Calculations on Ca5Cu6PbP6 (space group P-31m) with r²SCAN yield a magnetic moment of 0.00 Bohr magnetons per atom.